Relaxed structures from a DFT study of Co on Ta's site in Ta2O5 (C2/c)

They can include metastable forms and reference structures, such as a clean host or a free molecule. Learned potentials proposed many of the starting structures, and made any amorphous part.

A periodic cell (CoO120Ta47, charge -1, atomic moments summing to 4.8 μB), relaxed in r2SCAN with forces of up to 0.11 eV/Å left:
168
Lattice="-12.8228 0 -0.0563 -3.7247 7.3006 -10.7666 -3.7247 -7.3006 -10.7666" pbc="T T T"
O -17.796 -0.352 -20.909
O -7.74 0.506 -20.18
O -10.569 -0.349 -19.547
O -13.09 0.275 -19.008
O -15.964 -0.287 -18.726
O -12.087 -2.086 -18.185
O -18.477 0.332 -18.174
Ta -16.693 1.224 -17.667
Ta -10.242 -1.181 -17.609
O -8.469 -0.485 -17.51
O -14.89 1.93 -17.538
Ta -6.677 -1.163 -17.445
Ta -13.117 1.253 -17.441
O -17.669 -2.09 -16.893
O -11.26 0.349 -16.859
O -17.664 2.787 -16.88
O -7.345 -2.691 -16.301
O -13.768 -0.267 -16.329
O -7.353 2.155 -16.302
O -16.663 0.276 -16.063
O -10.248 -2.16 -16.041
O -10.238 2.7 -16.033
O -12.754 -2.78 -15.499
O -6.35 -0.351 -15.462
O -12.76 2.097 -15.494
Ta -17.319 -1.218 -14.957
Ta -10.901 -3.663 -14.922
O -15.546 -1.939 -14.851
Ta -10.921 1.203 -14.918
Ta -17.332 3.63 -14.95
O -9.127 -4.365 -14.83
Ta -13.769 -1.231 -14.765
O -9.142 0.496 -14.819
O -15.551 2.935 -14.843
Ta -7.344 -3.655 -14.745
Ta -7.362 1.196 -14.735
Ta -13.781 3.652 -14.74
O -11.932 -0.347 -14.177
O -11.92 4.519 -14.176
O -5.508 -2.778 -14.149
O -5.518 2.084 -14.147
O -14.441 -4.615 -13.621
O -8.023 -2.164 -13.614
O -14.438 0.265 -13.639
O -8.026 2.701 -13.609
O -14.42 5.143 -13.612
O -17.317 -5.138 -13.381
O -10.912 -2.7 -13.351
O -17.325 -0.27 -13.373
O -17.326 4.596 -13.374
O -10.918 2.167 -13.347
O -7.001 -4.52 -12.786
O -13.427 -2.093 -12.814
O -7.011 0.345 -12.779
O -13.422 2.777 -12.806
O -7.011 5.212 -12.783
Ta -11.567 -6.071 -12.236
Ta -5.17 -3.638 -12.204
Ta -11.577 -1.203 -12.222
Ta -5.171 1.233 -12.205
O -16.215 1.936 -12.162
Ta -11.582 3.674 -12.225
Ta -5.167 6.097 -12.207
O -9.795 -5.356 -12.148
Ta -14.419 -3.628 -12.066
O -16.204 -2.95 -12.148
O -9.801 -0.494 -12.133
Ta -14.438 1.233 -12.07
O -9.803 4.374 -12.138
Ta -8.016 -6.064 -12.039
Ta -8.028 -1.203 -12.044
Ta -8.027 3.671 -12.043
Ta -14.445 6.139 -12.032
O -12.608 -4.532 -11.491
O -6.18 -2.088 -11.463
O -12.597 0.346 -11.492
O -6.187 2.78 -11.463
O -12.596 5.21 -11.497
O -15.1 -0.277 -10.955
O -15.115 4.6 -10.957
O -15.091 -5.168 -10.912
O -8.69 -2.704 -10.929
O -8.697 2.163 -10.927
O -8.691 7.036 -10.931
O -11.565 -7.02 -10.665
O -11.595 -2.177 -10.671
O -11.582 2.701 -10.66
O -5.157 -4.607 -10.639
O -5.174 0.269 -10.633
O -5.171 5.138 -10.632
O -7.669 -5.212 -10.108
O -14.099 -2.801 -10.125
O -7.681 -0.349 -10.095
O -14.095 2.085 -10.127
O -7.688 4.522 -10.097
Ta -5.763 -6.136 -9.519
O -10.468 -4.377 -9.46
Ta -12.262 -3.708 -9.524
Ta -5.842 -1.238 -9.518
O -10.477 0.491 -9.453
Ta -12.254 1.199 -9.545
Ta -5.847 3.638 -9.516
O -10.491 5.383 -9.474
Ta -12.3 6.096 -9.55
Co -15.119 -6.093 -9.429
Ta -8.686 -3.693 -9.369
O -4.064 -1.943 -9.428
Ta -15.11 -1.246 -9.383
Ta -8.701 1.196 -9.359
O -4.071 2.925 -9.428
Ta -15.118 3.635 -9.39
Ta -8.722 6.072 -9.36
O -13.223 -5.214 -8.791
O -6.851 -2.782 -8.783
O -13.269 -0.349 -8.812
O -6.86 2.086 -8.78
O -13.275 4.517 -8.807
O -2.911 -4.633 -8.234
O -9.36 -2.172 -8.248
O -2.957 0.263 -8.219
O -9.37 2.699 -8.243
O -2.965 5.127 -8.222
O -5.83 -5.141 -7.955
O -12.243 -2.699 -7.978
O -12.257 2.163 -7.977
O -5.842 -0.269 -7.95
O -5.849 4.597 -7.945
O -14.756 -2.093 -7.453
O -8.352 -4.522 -7.418
O -8.353 0.345 -7.414
O -14.766 2.775 -7.444
Ta -12.92 -1.208 -6.864
Ta -12.929 3.676 -6.865
Ta -6.493 -3.644 -6.843
O -4.724 -2.943 -6.756
O -11.143 -0.497 -6.771
Ta -6.512 1.235 -6.834
O -11.149 4.373 -6.77
Ta -2.94 -3.683 -6.704
Ta -9.366 -1.212 -6.683
O -4.735 1.939 -6.744
Ta -9.373 3.674 -6.677
Ta -2.958 1.232 -6.65
O -7.523 -2.091 -6.098
O -13.94 0.344 -6.128
O -7.53 2.781 -6.099
O -10.043 -2.698 -5.554
O -10.039 2.169 -5.554
O -3.629 -0.269 -5.535
O -12.924 -2.161 -5.289
O -6.514 0.269 -5.266
O -12.927 2.701 -5.299
O -2.612 -2.781 -4.698
O -9.021 -0.347 -4.731
O -2.611 2.086 -4.707
Ta -7.182 -1.245 -4.156
Ta -13.593 1.195 -4.183
O -5.406 -1.943 -4.061
O -11.815 0.492 -4.09
Ta -3.625 -1.246 -3.973
Ta -10.037 1.192 -3.991
O -1.786 -0.349 -3.387
O -8.2 2.093 -3.417
O -4.285 0.262 -2.841
O -7.184 -0.27 -2.588
O -9.69 0.354 -2.048
O -12.497 -0.481 -1.409
O -2.449 0.345 -0.694

A periodic cell (CoO120Ta47, charge +1, atomic moments summing to 2.7 μB), relaxed in r2SCAN with forces of up to 0.16 eV/Å left:
168
Lattice="-12.8228 0 -0.0563 -3.7247 7.3006 -10.7666 -3.7247 -7.3006 -10.7666" pbc="T T T"
O -17.869 -0.232 -20.831
O -7.644 0.54 -20.111
O -10.529 -0.356 -19.546
O -13.065 0.282 -19.024
O -15.953 -0.285 -18.728
O -18.492 0.385 -18.282
O -12.066 -2.084 -18.172
Ta -10.227 -1.198 -17.591
Ta -16.635 1.233 -17.65
O -14.864 1.949 -17.563
O -8.458 -0.485 -17.495
Ta -13.079 1.253 -17.46
Ta -6.678 -1.174 -17.433
O -17.666 -2.076 -16.903
O -11.253 0.344 -16.858
O -17.655 2.774 -16.889
O -13.772 -0.261 -16.358
O -7.342 -2.686 -16.302
O -7.349 2.155 -16.304
O -16.66 0.267 -16.079
O -10.234 -2.163 -16.016
O -10.236 2.702 -16.03
O -12.748 -2.769 -15.488
O -6.33 -0.335 -15.485
O -12.752 2.082 -15.501
Ta -10.901 -3.663 -14.913
O -15.539 -1.931 -14.852
Ta -17.319 -1.229 -14.946
Ta -10.9 1.206 -14.915
O -15.544 2.919 -14.86
Ta -17.321 3.628 -14.949
O -9.128 -4.364 -14.811
Ta -13.766 -1.208 -14.795
O -9.132 0.493 -14.811
Ta -13.767 3.616 -14.769
Ta -7.346 -3.656 -14.74
Ta -7.353 1.201 -14.73
O -11.924 -0.348 -14.168
O -11.94 4.529 -14.17
O -5.5 -2.778 -14.147
O -5.514 2.087 -14.148
O -14.429 0.274 -13.65
O -14.465 5.129 -13.655
O -14.453 -4.647 -13.566
O -8.012 -2.161 -13.614
O -8.024 2.703 -13.612
O -17.319 -5.142 -13.377
O -17.314 -0.264 -13.377
O -17.317 4.593 -13.378
O -10.923 -2.699 -13.337
O -10.923 2.174 -13.345
O -6.994 -4.518 -12.782
O -13.438 -2.081 -12.825
O -7 0.343 -12.783
O -13.43 2.788 -12.809
O -7.002 5.208 -12.784
Ta -11.565 -6.085 -12.253
Ta -5.162 -3.644 -12.198
Ta -11.544 -1.173 -12.231
Ta -5.166 1.238 -12.199
O -16.208 1.942 -12.162
Ta -11.589 3.68 -12.227
Ta -5.166 6.091 -12.202
O -9.803 -5.387 -12.105
Ta -14.368 -3.562 -12.077
O -16.187 -2.99 -12.115
O -9.786 -0.486 -12.119
Ta -14.436 1.233 -12.076
O -9.808 4.372 -12.133
Ta -14.457 6.104 -12.114
Ta -7.992 -6.062 -12.02
Ta -8.003 -1.204 -12.04
Ta -8.028 3.667 -12.044
O -12.657 -4.557 -11.474
O -6.17 -2.095 -11.459
O -12.587 0.35 -11.495
O -6.183 2.779 -11.461
O -12.615 5.233 -11.465
O -15.089 -0.281 -10.959
O -8.684 -2.706 -10.935
O -8.692 2.168 -10.922
O -15.095 4.691 -10.895
O -8.679 7.026 -10.928
O -15.089 -5.245 -10.71
O -11.621 -2.187 -10.683
O -11.588 2.711 -10.66
O -11.7 -7.029 -10.643
O -5.118 -4.622 -10.632
O -5.165 0.268 -10.632
O -5.157 5.136 -10.627
O -7.639 -5.21 -10.1
O -14.12 -2.827 -10.124
O -7.673 -0.347 -10.095
O -14.096 2.098 -10.133
O -7.664 4.519 -10.097
Ta -5.676 -6.139 -9.499
O -10.467 -4.378 -9.465
Ta -12.245 -3.688 -9.538
Ta -5.835 -1.231 -9.508
O -10.473 0.497 -9.451
Ta -12.246 1.201 -9.544
Ta -5.836 3.631 -9.511
Ta -12.186 6.027 -9.515
Ta -8.668 -3.696 -9.376
O -4.059 -1.941 -9.418
Ta -15.114 -1.231 -9.376
Ta -8.692 1.198 -9.356
O -4.054 2.924 -9.435
Ta -15.109 3.625 -9.373
O -10.43 5.36 -9.439
Ta -8.635 6.085 -9.352
Co -15.022 -6.044 -9.233
O -13.29 -5.23 -8.801
O -6.848 -2.78 -8.78
O -13.264 -0.35 -8.816
O -6.854 2.087 -8.772
O -13.264 4.532 -8.802
O -9.354 -2.177 -8.252
O -2.916 -4.653 -8.236
O -2.955 0.27 -8.219
O -9.363 2.698 -8.233
O -2.964 5.13 -8.205
O -12.251 -2.712 -7.981
O -12.26 2.172 -7.978
O -5.822 -5.134 -7.948
O -5.836 -0.268 -7.937
O -5.836 4.591 -7.937
O -14.755 -2.099 -7.455
O -8.34 -4.517 -7.417
O -8.348 0.344 -7.41
O -14.764 2.786 -7.446
Ta -12.919 -1.2 -6.863
Ta -6.484 -3.64 -6.842
O -4.71 -2.942 -6.756
O -11.139 -0.504 -6.776
Ta -6.511 1.234 -6.826
Ta -12.92 3.671 -6.849
O -11.142 4.377 -6.769
Ta -2.933 -3.67 -6.677
Ta -9.36 -1.214 -6.69
O -4.734 1.943 -6.736
Ta -9.363 3.675 -6.673
Ta -2.96 1.236 -6.643
O -7.517 -2.088 -6.087
O -13.938 0.345 -6.13
O -7.531 2.779 -6.078
O -10.032 -2.709 -5.561
O -3.628 -0.265 -5.529
O -10.045 2.187 -5.535
O -12.923 -2.167 -5.297
O -12.925 2.705 -5.286
O -6.517 0.276 -5.25
O -2.614 -2.789 -4.727
O -9.027 -0.341 -4.724
O -2.609 2.09 -4.706
Ta -7.182 -1.246 -4.161
Ta -13.598 1.191 -4.178
O -5.407 -1.938 -4.053
O -11.82 0.486 -4.094
Ta -3.625 -1.241 -3.966
Ta -10.05 1.191 -3.99
O -1.787 -0.354 -3.388
O -8.206 2.089 -3.379
O -4.274 0.264 -2.825
O -7.19 -0.283 -2.566
O -9.705 0.334 -2.04
O -12.498 -0.473 -1.419
O -2.431 0.345 -0.675

A periodic cell (CoO120Ta47, charge +3, atomic moments summing to 4.6 μB), relaxed in r2SCAN with forces of up to 0.19 eV/Å left:
168
Lattice="-12.8228 0 -0.0563 -3.7247 7.3006 -10.7666 -3.7247 -7.3006 -10.7666" pbc="T T T"
O -17.809 -0.147 -20.735
O -7.872 0.369 -20.303
Co -18.442 1.168 -19.755
O -10.57 -0.352 -19.566
O -13.053 0.302 -19.061
O -15.912 -0.27 -18.688
O -12.065 -2.064 -18.188
O -18.388 0.329 -18.107
Ta -10.207 -1.208 -17.601
O -8.433 -0.478 -17.531
Ta -16.502 1.226 -17.532
Ta -13.008 1.252 -17.491
O -14.778 2.002 -17.506
Ta -6.688 -1.239 -17.358
O -17.647 -2.088 -16.852
O -11.224 0.368 -16.877
O -17.61 2.757 -16.899
O -13.763 -0.247 -16.414
O -7.359 -2.718 -16.288
O -7.31 2.118 -16.348
O -10.215 2.734 -16.052
O -10.217 -2.154 -16.028
O -16.576 0.264 -15.977
O -12.737 -2.734 -15.498
O -12.717 2.099 -15.514
O -6.303 -0.357 -15.448
Ta -17.287 3.629 -14.951
Ta -10.923 -3.647 -14.91
Ta -17.298 -1.258 -14.906
Ta -10.864 1.244 -14.924
O -15.52 2.929 -14.863
O -9.146 -4.366 -14.798
O -15.507 -1.938 -14.809
Ta -13.756 -1.156 -14.835
O -9.106 0.504 -14.827
Ta -13.732 3.617 -14.786
Ta -7.369 -3.69 -14.704
Ta -7.326 1.203 -14.732
O -11.898 -0.316 -14.188
O -5.492 2.088 -14.16
O -11.944 4.553 -14.177
O -5.495 -2.807 -14.115
O -14.403 0.321 -13.686
O -14.47 5.139 -13.665
O -14.475 -4.615 -13.552
O -8.001 -2.152 -13.62
O -8.011 2.712 -13.646
O -17.345 -5.169 -13.354
O -10.905 2.201 -13.353
O -17.343 4.606 -13.394
O -10.919 -2.657 -13.349
O -17.31 -0.287 -13.34
O -13.419 -2.002 -12.877
O -7.04 -4.539 -12.778
O -6.984 0.361 -12.793
O -13.417 2.812 -12.817
O -7.027 5.218 -12.823
Ta -11.49 -1.099 -12.271
Ta -11.616 -6.093 -12.236
Ta -5.158 -3.652 -12.204
Ta -5.144 1.254 -12.206
O -16.194 1.957 -12.171
Ta -11.588 3.702 -12.224
Ta -5.207 6.106 -12.226
Ta -8.09 -6.102 -12.137
O -9.862 -5.356 -12.143
Ta -14.313 -3.439 -12.134
O -16.184 -3.054 -12.061
Ta -7.961 -1.189 -12.052
O -9.747 -0.438 -12.122
Ta -14.421 1.249 -12.088
Ta -8.034 3.665 -12.065
O -9.805 4.391 -12.146
Ta -14.459 6.078 -12.125
O -6.172 -2.092 -11.464
O -12.572 0.378 -11.515
O -6.178 2.792 -11.475
O -12.621 5.264 -11.453
O -12.785 -4.583 -11.446
O -15.072 -0.293 -10.994
O -8.71 7.033 -10.952
O -8.706 -2.667 -10.94
O -8.693 2.176 -10.939
O -15.097 4.691 -10.899
O -11.642 -2.162 -10.737
O -11.588 2.734 -10.66
O -11.633 -7.02 -10.628
O -5.201 -4.626 -10.62
O -5.159 0.293 -10.626
O -5.185 5.162 -10.646
O -16.147 -6.201 -10.269
O -7.792 -5.186 -10.098
O -14.168 -2.866 -10.145
O -7.667 -0.328 -10.097
O -14.093 2.108 -10.14
O -7.675 4.527 -10.119
Ta -6.151 -5.977 -9.564
Ta -12.25 -3.613 -9.575
O -10.491 -4.333 -9.48
Ta -5.833 -1.192 -9.511
O -10.477 0.51 -9.464
Ta -12.252 1.218 -9.548
Ta -5.833 3.634 -9.533
Ta -12.19 6.051 -9.497
O -4.066 -1.932 -9.434
Ta -15.13 -1.207 -9.391
Ta -8.7 1.216 -9.365
O -4.05 2.952 -9.433
Ta -15.099 3.644 -9.368
O -10.45 5.341 -9.429
Ta -8.668 6.058 -9.38
Ta -8.765 -3.522 -9.319
O -6.864 -2.755 -8.787
O -13.273 -0.345 -8.83
O -6.853 2.103 -8.775
O -13.256 4.55 -8.789
O -13.136 -5.227 -8.733
O -15.625 -4.766 -8.327
O -9.411 -2.083 -8.24
O -2.962 0.281 -8.236
O -9.363 2.716 -8.241
O -2.93 5.163 -8.198
O -5.862 -5.147 -7.963
O -12.249 -2.668 -8.006
O -12.259 2.174 -7.973
O -5.833 4.61 -7.961
O -5.841 -0.26 -7.924
O -14.76 -2.126 -7.483
O -8.324 -4.468 -7.438
O -8.356 0.372 -7.404
O -14.765 2.795 -7.444
Ta -12.937 -1.179 -6.87
Ta -6.497 -3.581 -6.845
O -4.669 -2.998 -6.833
O -11.165 -0.456 -6.757
Ta -6.516 1.257 -6.827
Ta -12.91 3.671 -6.841
O -11.143 4.39 -6.758
Ta -2.901 -3.684 -6.659
Ta -2.97 1.251 -6.655
O -4.738 1.96 -6.735
Ta -9.362 3.691 -6.68
Ta -9.394 -1.125 -6.624
O -7.514 -2.06 -6.096
O -13.954 0.352 -6.138
O -7.536 2.8 -6.076
O -10.022 -2.678 -5.565
O -3.633 -0.284 -5.572
O -10.05 2.214 -5.525
O -12.939 -2.159 -5.311
O -12.932 2.701 -5.275
O -6.529 0.3 -5.244
O -2.62 -2.821 -4.784
O -9.039 -0.31 -4.722
O -2.627 2.082 -4.706
Ta -7.176 -1.216 -4.155
Ta -13.608 1.194 -4.181
O -5.418 -1.95 -4.093
O -11.831 0.496 -4.089
Ta -3.627 -1.263 -4.018
Ta -10.074 1.236 -3.97
O -1.829 -0.354 -3.419
O -8.23 2.123 -3.365
O -4.364 0.259 -2.927
O -7.213 -0.269 -2.555
O -9.73 0.346 -2.029
O -12.515 -0.503 -1.442
O -2.521 0.362 -0.737

A periodic cell (CoO120Ta47, charge +6), relaxed in r2SCAN with forces of up to 0.21 eV/Å left:
168
Lattice="-12.8228 0 -0.0563 -3.7247 7.3006 -10.7666 -3.7247 -7.3006 -10.7666" pbc="T T T"
O -7.758 0.401 -19.896
O -10.534 -0.393 -19.496
O -13.061 0.252 -19.069
O -16.101 -0.274 -18.828
O -18.613 0.455 -18.253
O -12.056 -2.102 -18.17
Ta -16.631 1.224 -17.661
O -14.872 1.923 -17.656
Ta -10.228 -1.282 -17.512
Ta -13.076 1.226 -17.508
Ta -6.721 -1.231 -17.384
O -8.481 -0.513 -17.444
O -17.671 2.759 -16.973
O -17.659 -2.062 -16.911
O -11.249 0.318 -16.877
O -13.784 -0.269 -16.423
O -7.371 -2.729 -16.295
O -7.349 2.179 -16.284
O -16.579 0.308 -16.083
O -10.212 2.702 -16.071
O -10.202 -2.196 -15.935
O -12.732 2.053 -15.559
O -12.739 -2.771 -15.486
O -6.296 -0.339 -15.499
Ta -17.266 -1.158 -15.005
Ta -10.846 1.219 -14.983
Ta -10.968 -3.688 -14.878
O -15.523 -1.938 -14.882
O -15.511 2.873 -14.905
Ta -17.255 3.608 -14.941
O -9.179 -4.431 -14.799
Ta -7.441 -3.74 -14.752
Ta -13.771 -1.187 -14.842
O -9.105 0.478 -14.827
Ta -13.72 3.567 -14.832
Ta -7.332 1.2 -14.722
O -5.436 -2.783 -14.185
O -11.891 -0.349 -14.205
O -5.485 2.089 -14.167
O -11.96 4.539 -14.181
O -14.538 5.109 -13.79
O -14.396 0.288 -13.693
O -7.941 -2.211 -13.613
O -7.999 2.694 -13.614
O -14.461 -4.672 -13.541
O -17.29 -5.17 -13.37
O -17.292 -0.266 -13.403
O -10.911 2.168 -13.384
O -17.263 4.592 -13.377
O -10.933 -2.713 -13.305
O -13.423 -2.049 -12.873
O -6.947 -4.529 -12.783
O -6.962 0.318 -12.797
O -13.426 2.808 -12.839
O -6.976 5.226 -12.766
Ta -5.121 -3.532 -12.477
Ta -11.48 -1.065 -12.348
Ta -11.563 3.642 -12.272
Ta -11.576 -6.115 -12.233
O -16.191 -2.938 -12.182
O -9.723 -0.46 -12.172
Ta -5.142 1.248 -12.207
O -16.19 1.95 -12.187
Ta -14.436 5.998 -12.249
Ta -5.12 6.079 -12.207
O -9.803 -5.406 -12.069
Ta -14.339 -3.482 -12.139
Ta -14.422 1.238 -12.103
O -9.796 4.371 -12.142
Ta -8.001 -6.045 -12.012
Ta -7.956 -1.224 -12.045
Ta -8.016 3.661 -12.046
O -12.679 -4.535 -11.484
O -12.562 0.369 -11.537
O -6.16 2.778 -11.464
O -6.124 -2.187 -11.44
O -12.624 5.257 -11.448
O -8.675 -2.717 -10.957
O -15.071 -0.287 -10.992
O -8.671 2.17 -10.93
O -15.047 4.748 -10.875
O -8.58 7.044 -10.883
O -11.571 -2.064 -10.703
O -5.14 0.253 -10.651
O -11.587 2.719 -10.679
O -11.686 -7.081 -10.631
O -15.976 -5.068 -10.605
O -4.451 -4.831 -10.614
O -5.16 5.154 -10.616
O -14.147 -2.865 -10.172
O -14.085 2.102 -10.162
O -7.473 -5.143 -10.119
O -7.65 -0.365 -10.124
O -7.643 4.507 -10.096
O -13.928 -6.266 -9.864
Ta -12.157 -3.516 -9.71
Ta -12.236 1.204 -9.558
Ta -5.896 -6.222 -9.455
O -10.455 -4.367 -9.517
Ta -5.807 -1.208 -9.508
O -10.462 0.5 -9.479
O -4.031 2.931 -9.455
Ta -5.814 3.615 -9.504
Ta -12.086 5.925 -9.548
O -4.05 -1.963 -9.439
Ta -15.124 -1.21 -9.397
Ta -8.681 1.187 -9.37
Ta -15.088 3.626 -9.383
O -10.385 5.241 -9.412
Ta -8.686 -3.617 -9.349
Ta -8.623 6.019 -9.338
Co -15.47 -5.929 -8.989
O -13.422 -5.307 -8.963
O -6.843 -2.764 -8.775
O -13.259 -0.369 -8.842
O -6.841 2.082 -8.773
O -13.241 4.527 -8.818
O -9.354 -2.159 -8.268
O -2.955 0.265 -8.233
O -9.356 2.677 -8.238
O -2.936 5.133 -8.199
O -3.255 -4.554 -8.146
O -5.797 -5.098 -8.007
O -12.318 -2.78 -8.031
O -12.261 2.165 -7.986
O -5.818 -0.263 -7.934
O -5.828 4.576 -7.923
O -8.311 -4.536 -7.456
O -14.779 -2.106 -7.472
O -14.759 2.783 -7.46
O -8.338 0.334 -7.421
Ta -6.513 -3.584 -6.858
Ta -12.928 -1.231 -6.897
O -11.153 -0.526 -6.809
Ta -6.508 1.237 -6.826
Ta -12.913 3.66 -6.848
O -11.143 4.373 -6.782
O -4.736 -2.873 -6.714
Ta -9.376 -1.182 -6.672
O -4.726 1.939 -6.727
Ta -9.372 3.638 -6.677
Ta -2.962 1.228 -6.648
Ta -2.975 -3.531 -6.503
O -7.517 -2.086 -6.085
O -13.929 0.319 -6.132
O -7.541 2.77 -6.063
O -10.008 -2.736 -5.612
O -3.612 -0.274 -5.518
O -10.061 2.179 -5.523
O -12.934 -2.209 -5.332
O -12.925 2.694 -5.281
O -6.521 0.27 -5.247
O -2.607 -2.784 -4.684
O -9.038 -0.348 -4.734
O -2.611 2.078 -4.704
Ta -7.172 -1.227 -4.153
Ta -13.582 1.163 -4.204
O -11.821 0.449 -4.087
O -5.402 -1.929 -4.029
Ta -10.063 1.184 -3.979
Ta -3.636 -1.196 -3.921
O -1.778 -0.353 -3.368
O -8.228 2.059 -3.344
O -4.283 0.296 -2.818
O -7.187 -0.283 -2.544
O -9.71 0.29 -2.01
O -12.446 -0.482 -1.354
O -2.352 0.41 -0.656

A periodic cell (CoO120Ta47, charge +5, atomic moments summing to 2.7 μB), relaxed in r2SCAN with forces of up to 0.14 eV/Å left:
168
Lattice="-12.8228 0 -0.0563 -3.7247 7.3006 -10.7666 -3.7247 -7.3006 -10.7666" pbc="T T T"
O -17.766 -0.365 -20.82
O -10.527 -0.341 -19.583
O -13.041 0.287 -19.065
O -15.948 -0.274 -18.733
O -18.412 0.437 -18.33
O -12.045 -2.066 -18.196
Ta -10.198 -1.214 -17.602
O -8.421 -0.464 -17.592
Ta -16.551 1.218 -17.566
Ta -13.038 1.236 -17.494
O -14.817 1.975 -17.544
Ta -6.668 -1.197 -17.432
O -17.654 -2.064 -16.909
O -11.229 0.358 -16.888
O -17.665 2.772 -16.899
O -7.371 -2.675 -16.352
O -13.769 -0.257 -16.403
O -7.324 2.113 -16.405
O -10.216 2.728 -16.062
O -10.211 -2.152 -16.023
O -16.601 0.266 -16.014
O -12.739 -2.747 -15.497
O -6.3 -0.319 -15.526
O -12.713 2.084 -15.532
Ta -10.867 1.219 -14.95
Ta -10.932 -3.651 -14.913
Ta -17.318 -1.254 -14.935
O -9.098 0.501 -14.857
Ta -17.199 3.607 -14.892
O -9.154 -4.36 -14.82
Ta -7.394 -3.634 -14.768
O -15.534 -1.948 -14.841
Ta -13.78 -1.186 -14.829
Ta -7.33 1.212 -14.755
O -15.48 2.885 -14.843
Ta -13.685 3.617 -14.793
O -5.541 -2.785 -14.158
O -11.909 -0.336 -14.187
O -5.483 2.106 -14.178
O -11.934 4.529 -14.193
O -14.412 0.29 -13.677
O -7.989 2.728 -13.673
O -14.49 5.118 -13.692
O -14.472 -4.585 -13.565
O -8.031 -2.141 -13.632
O -17.343 -5.125 -13.353
O -17.332 -0.279 -13.377
O -10.901 2.174 -13.373
O -17.3 4.627 -13.368
O -10.928 -2.676 -13.348
O -13.453 -2.049 -12.851
O -7.065 -4.506 -12.772
O -7.005 0.361 -12.831
O -13.406 2.788 -12.821
O -7.021 5.258 -12.793
Ta -11.533 -1.111 -12.307
Ta -5.258 -3.636 -12.228
O -16.292 -2.899 -12.153
Ta -5.155 1.243 -12.214
O -16.206 1.948 -12.186
Ta -11.569 3.654 -12.226
O -9.792 4.367 -12.155
Ta -5.166 6.124 -12.19
Ta -8.141 -6.019 -12.057
O -9.902 -5.334 -12.116
Ta -14.511 -3.417 -12.125
Ta -8.002 -1.176 -12.061
O -9.793 -0.445 -12.126
Ta -14.43 1.242 -12.094
Ta -8.018 3.664 -12.075
Ta -14.463 6.02 -12.126
O -6.22 -2.08 -11.467
O -12.592 0.347 -11.498
O -6.171 2.791 -11.486
O -12.6 5.215 -11.469
O -12.979 -4.79 -11.29
O -14.328 -5.311 -11.005
O -15.102 -0.281 -10.982
O -8.689 2.176 -10.953
O -15.092 4.605 -10.951
O -8.731 -2.664 -10.933
O -8.687 7.057 -10.948
O -11.66 -2.22 -10.762
O -11.573 2.699 -10.656
O -11.618 -7.081 -10.645
O -5.17 -4.604 -10.645
O -5.172 0.285 -10.637
O -5.163 5.165 -10.625
O -7.763 -5.173 -10.082
O -14.171 -2.824 -10.147
O -7.683 -0.323 -10.108
O -14.092 2.082 -10.137
O -7.655 4.524 -10.129
Ta -6.127 -5.971 -9.6
O -10.521 -4.329 -9.465
Ta -12.252 -3.536 -9.528
Ta -5.853 -1.19 -9.515
O -10.479 0.493 -9.451
Ta -12.253 1.197 -9.541
Ta -5.829 3.626 -9.531
Ta -12.138 5.981 -9.506
O -4.089 -1.938 -9.44
Ta -15.161 -1.193 -9.384
Ta -8.707 1.222 -9.377
O -4.048 2.931 -9.428
Ta -15.098 3.609 -9.38
O -10.389 5.299 -9.433
Ta -8.628 6.051 -9.376
Co -14.534 -6.212 -9.316
O -3.669 -6.191 -9.329
Ta -8.797 -3.489 -9.294
O -3.181 -5.077 -8.848
O -6.885 -2.757 -8.792
O -13.281 -0.37 -8.795
O -6.855 2.096 -8.773
O -13.232 4.504 -8.811
O -13.215 -5.199 -8.728
O -2.898 5.192 -8.26
O -9.441 -2.061 -8.234
O -2.97 0.273 -8.205
O -9.365 2.713 -8.244
O -5.835 -5.153 -7.977
O -12.268 2.153 -7.965
O -5.83 4.597 -7.959
O -12.236 -2.676 -7.939
O -5.851 -0.263 -7.925
O -14.789 -2.175 -7.493
O -8.332 -4.479 -7.446
O -8.366 0.368 -7.401
O -14.777 2.799 -7.446
Ta -6.493 -3.633 -6.88
Ta -12.907 3.671 -6.859
O -4.658 -3.009 -6.839
Ta -12.961 -1.151 -6.849
Ta -6.527 1.256 -6.836
O -11.142 4.389 -6.775
O -11.195 -0.447 -6.721
O -4.75 1.961 -6.73
Ta -9.359 3.689 -6.686
Ta -9.42 -1.099 -6.608
Ta -2.984 1.269 -6.636
Ta -2.904 -3.505 -6.337
O -7.512 -2.078 -6.11
O -13.962 0.358 -6.115
O -7.542 2.791 -6.072
O -10.02 -2.684 -5.575
O -3.619 -0.269 -5.531
O -10.044 2.209 -5.525
O -13 -2.183 -5.306
O -12.939 2.721 -5.275
O -6.525 0.288 -5.244
O -2.67 -2.767 -4.655
O -9.03 -0.316 -4.726
O -2.639 2.111 -4.702
Ta -7.146 -1.29 -4.26
Ta -13.602 1.235 -4.17
O -5.389 -1.957 -4.098
O -11.838 0.51 -4.062
Ta -10.078 1.248 -3.961
Ta -3.668 -1.098 -3.886
O -1.824 -0.316 -3.373
O -8.221 2.094 -3.312
O -4.42 0.357 -2.891
O -7.114 -0.394 -2.56
O -9.69 0.28 -2.07
Ta -7.833 0.991 -1.57
O -12.484 -0.468 -1.331
O -2.477 0.386 -0.701
